Simulation summary

crystal  space group  case  functional  remark  result
GeSi9  I-4m2  +1.6% uniaxial strain along [100]  GGA-PBE  -  computed direct band gap 0.363 eV
Hg$_4$SeTe$_3$  R3m, rhombohedral  -4.5% biaxial strain in the (0001) plane  r2SCAN+D4  -  atomic volume 31.9 Å3/atom
TaWCN  R3m, rhombohedral  -  rVV10  doubtful: it includes the strain energy of another functional's geometry  E$_{form}$ -0.28 eV atom⁻¹
Al$_2$PSb  R3m, rhombohedral  -1.6% biaxial strain in the (11-20) plane  PET-OMAD-S (machine-learned potential)  -  atomic volume 24.0 Å3/atom
lithium tantalum niobium oxide (Li$_2$TaNbO$_6$)  R3, rhombohedral  -  AM05  -  computed direct band gap 3.595 eV
barium zirconium titanium oxide (Ba$_2$ZrTiO$_6$)  Pmm2, orthorhombic  +2.25% shear strain between [001] and [100]  GGA-PBE  doubtful: the cells may differ in a second way, such as a distortion that only some of them made, so their differences needn't come from the stated change  average nearest-neighbor distance ⟨d$_{NN}$⟩ 2.137 Å; shortest Ba–X distance (X in the first shell) 2.837 Å; d$_{max}$ from Ba to its first coordination shell 3.127 Å
Mg$_2$SSe  P$\bar{4}$m2, tetragonal  +2.4% biaxial strain in the (001) plane  LDA  -  computed direct band gap 2.686 eV
titanium vanadium boride (Ti$_3$VB$_4$)  Pm, monoclinic  +3% biaxial strain in the (001) plane  PET-MAD-S 1.6 (machine-learned potential)  -  atomic volume 10.7 Å3/atom
CoNi3Si4  Pmc21  +2.4% biaxial strain in the (001) plane, other dimensions held  GGA-PBE  -  average nearest-neighbor distance ⟨d$_{NN}$⟩ 2.309 Å; shortest Si–X distance (X in the first shell) 2.284 Å; d$_{max}$ from Si to its first coordination shell 2.692 Å
Fe-Pd-Ni compound FePdNi$_2$  R3m, rhombohedral  -  r²SCAN  -  atomic volume 12.2 Å3/atom
sodium tin lead iodide (Na$_2$SnPbI$_6$)  P4/m, tetragonal  -  optB88-vdW  -  atomic volume 46.3 Å3/atom
zirconium tantalum carbide (ZrTa$_2$C$_3$)  C2/c, monoclinic  -  r²SCAN  -  computed electronic band gap 0.00 eV
yttrium indium nitride (YInN$_2$)  P4/mmm, tetragonal  -  LDA  -  atomic volume 13.3 Å3/atom
Rb$_2$V$_2$OF$_{10}$  P2/c, monoclinic  -  PBE+U  -  total magnetic moment per atom 0.00 μB/atom
TiMoN2  P-3m1  -  GGA-PBE  -  ⟨v$_F$⟩ 3.653 10⁵ m/s
MoAg  P-6m2  -  PW91  -  E$_{form}$ 0.51 eV atom⁻¹
KAlSTe  Pmm2, orthorhombic  at 4.5 GPa  GGA-PBE  -  near-Fermi-level density of states (DOS, window half-width ≈ 0.2 eV) 0.031 states/eV per atom
Fe5Co4Ni  P4/mmm  -  EAM (force field)  -  atomic volume 11.4 Å3/atom
MnAuNiIn  P-43m  -  LDA  -  total magnetic moment per atom 0.99 μB/atom
TaWMoAl  F-43m  -  EAM (force field)  -  atomic volume 16.9 Å3/atom
GeSi$_3$  P$\bar{4}$m2, tetragonal  -  GGA-PBE  -  single-crystal elastic constant C33 140.8 GPa; single-crystal elastic constant C44 71.43 GPa
tin fluoride (SnF$_4$)  I4/mmm, tetragonal  at 2 GPa  HSE06@PBE  -  computed direct band gap 5.733 eV
TiVCN  R3m  -  GGA-PBE  -  near-Fermi-level density of states (DOS, window half-width ≈ 0.2 eV) 0.438 states/eV per atom; ⟨v$_F$⟩ 4.131 10⁵ m/s
IrCo5  Amm2  at 3 GPa  GGA-PBE  -  near-E$_F$ spin polarization -24.78 %; maximum atom-resolved spin moment 1.755 μB